With r²SCAN+rVV10, we obtain for wurtzite Al0.67Sc0.33N with B on 8.33% of the cation sites ((0001) film at +3% biaxial strain, one quasi-random Al28Sc16B4N48 cell, single domain) (remark: not checked against measurements; functionals disagree widely) a piezoelectric coefficient e33 of 3.42 C/m2. Calculations on (cyclopentadienyl)tris(dimethylamido)hafnium adsorbed on a full inhibitor layer of butanal (bound by butanal → C4H7O* + ½ H2; 4.0 per nm²) on clean W(110) surface (lateral cell area: 1.48 nm²) with rev-vdW-DF2//r²SCAN+rVV10 (remark: not checked against measurements) yield an energy change on adsorption of the intact molecule (negative if bound) of -0.55 eV. With PBEsol, we obtain for the Al adatom on the Al-terminated (001) surface of Os₂Al₃-type Ru₂Al₃ (non-reconstructed surface, lowest-γ termination) (remark: not checked against measurements; uses lower magnetic states in which it wasn't relaxed) an E_f^eff at 300 °C (relative to stoichiometric bulk) of 1.97 eV. Calculations on the gas-phase dissociation tmeda → (CH3)2NCHCH2N(CH3)2 + H (parent molecule: tetramethylethylenediamine) with r²SCAN-D4//ωB97X-D3(BJ) (remark: not checked against measurements) yield a BDE at 0 K of 3.55 eV. With RPBE//r²SCAN+rVV10, we obtain for the etch step (*N)2(*NH)Si(OH) + HCl(g) → (*N)2SiCl(OH)···*NH2 (HCl adding across the Si-N back bond (to *NH)) on β-Si₃N₄(0001) surface with 6.0 OH groups and 6.0 NH groups per nm² (periodic slab with a lateral area of 1.50 nm²) (remark: not checked against measurements; the surface is metastable, as it has a lower form) an adsorption energy ΔE_ads of the unreacted species (more negative = more strongly bound) of -0.03 eV and a ΔEr for the best of the sites examined (separated reactants to product) of 1.84 eV. With r²SCAN+rVV10, we obtain for N2O adsorbed on a free monolayer of MoS2, with one top S in 16 missing (coverage 0.72 per nm², intact) (remark: at best metastable, as a reacted form is lower in r2SCAN+rVV10) an adsorbate charge state from Bader charge analysis (net charge, electron gain negative) of -0.93 e and an E_vac(after adsorption) − E_vac(before adsorption) of 0.10 eV. Calculations on the Cu_Si defect in zirconium disilicide (ZrSi₂) in Cmcm, #63 (4c Si position, closest atom Si at 2.39 Å) with r2SCAN yield a relaxation volume in a 216-site supercell of 0.0 Å3, a nearest defect atom–Si distance of 2.27 Å and a Bader charge on the Cu point-defect atom of -0.83 e. Calculations on a short-circuited Ta(110)/wurtzite AlN(0001)/Ta(110) capacitor (sharp-interface monodomain model, 8 cation planes, Ta (bcc, Im-3m) strained to the film's in-plane cell) with r²SCAN+rVV10 (remark: not checked against measurements) yield an out-of-plane polarisation at the film centre normalised to the bulk value of 101 %. With RPBE//r²SCAN+rVV10, we obtain for the reaction 1/2 F2(g) → F(surface) on F adsorbed on clean Cu(111), coverage 6.1 nm⁻² (lateral cell area of 0.66 nm²) (remark: r2SCAN+rVV10 missed its lab check) a mean energy of reaction for building up this coverage from zero of -2.44 eV and an average reaction energy from 4.6 per nm² to this coverage of -2.45 eV. With PBEsol on r²SCAN+rVV10 geometries, we obtain for a short-circuited Al(111)/wurtzite Zn₀.₆₇Mg₀.₃₃O(0001)/Al(111) capacitor (8 cation planes thick, ordered alloy with zigzag chains of the rarer cation, fcc Al strained to fit the film, single domain) (remark: the same calculation in r2SCAN+rVV10 missed its lab check; an electrode reconstructed; an interface reacted; carriers spilled into the film in r2SCAN+rVV10, so barriers and fields reflect a pinned band edge, not the interface; includes any change in the interface's bonding) a ferroelectric modulation of the electron barrier height (polarisation away from minus towards the electrode) of 0.05 eV. With ωB97M-V//ωB97X-D3(BJ), we obtain for the reaction SCl⁻(g) → S(g) + Cl⁻(g) (remark: not checked against measurements) a dissociation energy at 0 K of 1.90 eV. With LAK on r²SCAN geometries, we obtain for a Ga atom (bonded to 4 O; 3.16 Å from the defect) at interstitial H (charge +1; as a hydroxyl; nearest metals Zn at 2.4 Å, In at 2.5 Å, Zn at 2.8 Å, Zn at 2.9 Å and Ga at 3.2 Å) in a-InGaZnO₄ at a low density of 4.75 g/cm³ (remark: such values missed their lab check; a learned potential made the glass; includes a lasting rearrangement of the glass) a ⁷¹Ga C_Q of 21.2 MHz. With PBEsol, we obtain for a single Cu adatom on Pd(100) a closest Pd separation at the energetically most favourable adsorption site of 2.48 Å, a vertical distance above the outermost atom of the clean surface, at the minimum-energy site of 1.48 Å, a Bader charge in the ground-state adsorption site of 0.20 e and an abs(ms) of the adatom from Hirshfeld partitioning, lowest-energy adsorption site of 0.00 Bohr magnetons. Calculations on the ligand transfer F* + SiCl4 → Cl* + SiFCl3, which hands Cl to a top Ga atom (originally bonded to 3 F and 2 O) on fluorinated β-Ga₂O₃(010) with 11.6×10¹⁴ F/cm² (lateral cell area of 1.37 nm²) with transition-state theory on HSE06-D3(BJ)//r²SCAN+rVV10 (remark: r2SCAN+rVV10 missed its lab check on barriers; the surface is metastable, as it has a lower form) yield a log10 of the rate of passing over the activation barrier in s⁻¹ per available site, gas reactant at 1 Torr, 150 °C of 3.3, a log10 of the rate of passing over the activation barrier in s⁻¹ per available site, gas reactant at 1 Torr, 250 °C of 2.8, a log10 of the rate of passing over the activation barrier in s⁻¹ per available site, gas reactant at 1 Torr, 350 °C of 2.4, a log10 of the surface reaction rate constant in s⁻¹ at 150 °C, from the adsorbed state of 7.9, a log10 of the surface reaction rate constant in s⁻¹ at 250 °C, from the adsorbed state of 8.9 and a log10 of the surface reaction rate constant in s⁻¹ at 350 °C, from the adsorbed state of 9.5. With rev-vdW-DF2, we obtain for the band of the rock of CH3 bonded to Si (mixed with the wag of SiH2 bonded to C and Si; Si-C stretch of CH3 bonded to Si; the lower in wavenumber of 2 such; one mode per cell) at the reacting site after the step SiH3CH3(g) → SiH2CH3* + H* (at two bonded surface atoms (bare Si and bare Si)) on Si(110) with adsorbed H covering the rest of the surface (lateral cell size 1.3 nm²) (remark: the product may have lower forms) a harm. freq. of 655 cm^-1. Calculations on the reaction [C4H7O]* + HfCp(NMe2)3 → NMe2* + [C4H7O]Hf(C5H5)(NMe2)2* (HfCp(NMe2)3 = (cyclopentadienyl)tris(dimethylamido)hafnium) at a full inhibitor layer of butanal (bound by butanal → C4H7O* + ½ H2; 3.8 per nm²), less one molecule per cell, on clean Ru(0001) surface (in-plane cell area 1.57 nm², pressure of the gas 10 Pa) with transition-state theory on rev-vdW-DF2//r²SCAN+rVV10 (remark: not checked against measurements; from a constrained structure, not a true saddle; with estimated vibrations) yield a log10[k(250 °C)/s⁻¹] for the adsorbed precursor state reacting of 0.1. With RPBE//rev-vdW-DF2, we obtain for the reaction CH3C(CH3)CH3* → CH3C(CH2)CH3* + H* on N/Ti-terminated TiN(100) (remark: not checked against measurements) a reaction energy at infinite separation of the adsorbed species of 0.56 eV. With HSE06 ΔSCF on r²SCAN+rVV10 geometries, we obtain for a C atom (bonded to 2 H, N and C; one of 3 alike) of intact adsorbed Hf(NEtMe)4 on bare (1̄11) surface of monoclinic ZrO₂ (at a coverage of 0.75/nm²) (remark: not checked against measurements) a C 1s binding energy shift relative to C bonded to 2 H, N and C in gas-phase Hf(NEtMe)4 of -0.50 eV. With harmonic transition-state theory on RPBE//rev-vdW-DF2, we obtain for the reaction Rh(acac)* → Rh(CH3C(O)CHC(CH2)O)* + H* on Rh(111) (acac: acetylacetonate) a log10 of the forward rate constant in s⁻¹ at 200 °C of 7.1, a log10 of the forward rate constant in s⁻¹ at 300 °C of 8.0, a log10 of the forward rate constant in s⁻¹ at 400 °C of 8.7 and a log10 of the site-normalized backward rate constant in s⁻¹ at unit coverages, 300 °C of 6.6. With RPBE on rescaled r²SCAN geometries, we obtain for the Bᵢ defect in titanium disilicide (TiSi₂) in Fddd, #70 (in equilibrium with B₂H₆ and H₂ at 1 bar each, compound phases excluded) (remark: not checked against measurements; beyond the dilute limit, so only a formal value) a log₁₀ solubility of B (B/host atomic ratio) at 400 °C of 0.3 and a log₁₀ solubility of B (B/host atomic ratio) at 800 °C of 2.2. Calculations on interstitial Rh in RhSi in Pnma (in an open site, not as a dumbbell, lowest such form found) with PBEsol + dilute-defect thermodynamics (remark: not checked against measurements) yield an E_f^eff (300 °C, stoichiometric) of 3.10 eV, an E_f^eff (300 °C, 0.2 at.% excess Rh) of 1.58 eV and an E_f^eff (300 °C, 0.2 at.% excess Si) of 4.60 eV. With scalar-relativistic MP2, we obtain for the Co–W pair (neutral atoms, isolated) (lowest electronic state found, head-on collision, vs. center-of-mass energy) (remark: not checked against measurements) a turning-point distance for a collision energy of 300 eV of 0.844 Å. Calculations on the reaction [C8H17O3P]H* + RuO4 → [C8H17O3P]ORuO2(OH)* at a full inhibitor layer of octylphosphonic acid (bound by OctPO3H2 + OH* → PC8H18O3* + H2O; 0.7 per nm²) on methyl-terminated amorphous SiO₂ with residual OH (2.8 Si-CH₃ and 1.4 OH per nm²), a model of SiOCH (lateral cell area: 1.45 nm²) with r²SCAN+rVV10 (remark: not checked against measurements; one patch of a glass that a learned potential made; the slab may have a lower form) yield an apparent activation energy relative to the separated reactants of 0.59 eV, a reaction barrier from the adsorbed state of 1.10 eV and a reaction energy from the separated reactants to the adsorbed products of -1.53 eV. With PBEsol, we obtain for a perovskite cell of 8 SrTiO₃ units with 3 of its strontium atoms replaced by calcium (one quasi-random atomic arrangement, vanishing stress tensor, symmetry Pm, pseudo-cubic axes a, b, c from shortest to longest) (remark: not checked against measurements; the perovskite cell's tilts and polarity may come from its cation order; the cell is polar, so this may be a frozen ferroelectric's response; omits the quantum motion that keeps real SrTiO3 non-polar; includes local shifts around the defects) an ionic contribution to the polarization based on formal charges of 16.5 μC/cm2.